* PtNiAl$_{2}$(110) slab (space group Pmmm), 8.5 Å film: DFT-PBEsol (remark: doubtful) density of states within about 0.2 eV of the Fermi level 0.501 states/eV per atom
* ordered Ga$_{0.25}$Al$_{0.75}$N (space group P-43m), neutral vacancy on the nitrogen sublattice, 32-atom cell: DFT-PBEsol net spin moment of the cell 1 μB, largest spin moment on one atom 0.150 μB
* Hf$_{2}$TiVO$_{8}$ (space group Cm): DFT-PBE largest spin moment on one atom 0.952 μB, energy of mixing from Ti3VO8 and Hf3VO8 in the Cm structure 18.31 meV/atom
* HfTaSe$_{2}$Te$_{2}$ (space group Pm), two-dimensional crystal, 2 layers: rVV10 theoretical band gap 0.00 eV
* ordered Ga$_{0.5}$Al$_{0.5}$Sb (space group Cm): DFT-PBE lowest optical phonon at the zone centre (negative if imaginary) 52.94 cm⁻¹
* ordered In$_{0.5}$Ga$_{0.5}$P$_{0.5}$As$_{0.5}$ (space group C222), germanium-for-phosphorus substitution (next to 4 In), under -2.4% of biaxial strain in the (110) plane (on the ordered crystal's own axes), 12.5% Ge: DFT-PBE lattice constant a 5.696 Å, lattice constant b 5.992 Å, lattice constant c 11.46 Å, mean distance from the doped site to its 4 nearest neighbours 2.586 Å, change in volume per atom 0.402 %
* TiNb$_{2}$Al$_{9}$(100) slab (space group C2/m), 20.4 Å film: DFT (LDA) density of states within about 0.2 eV of the Fermi level 0.440 states/eV per atom
* HfNbCN (space group R3m), tungsten-for-niobium substitution, 1 in 7: r2SCAN+SOC (remark: doubtful: it includes the strain energy of another functional's geometry) substitution energy 1.98 eV
* Cd3HgSTeSe2 (space group Cm): DFT-PBEsol bulk modulus 50 GPa
* Pb2Si3Ge5 (space group Cm): PET-OMat-S (machine-learned potential) volume 25.9 Å³ per atom
* HfMoC(11-20) slab (space group P3m1), 6.3 Å film: RPBE theoretical band gap 0.00 eV
* In2AlNP2 (space group P3m1), (11-20) surface, 7.7 Å film: DFT (LDA) theoretical smallest direct gap 0.903 eV
* RuNiSi2 (space group Pmn21): DFT-r2SCAN volume 12.7 Å³ per atom
* W2Mo2Se3STe4, sheet: DFT-r2SCAN energy of mixing from WMoS2Te2 and WMoSe2Te2 as such sheets -1.538 meV/atom
* Sr$_{2}$TiNbO$_{6}$ (space group P4/mmm): DFT-PBE density of states within about 0.4 eV of the Fermi level 0.199 states/eV per atom
* ordered Ga$_{0.5}$Al$_{0.5}$P$_{0.625}$As$_{0.375}$ (space group Cm), neutral hydrogen interstitial, 32-atom cell: DFT-r2SCAN theoretical widest gap near the Fermi level 1.174 eV, theoretical gap between filled and empty levels 0.000 eV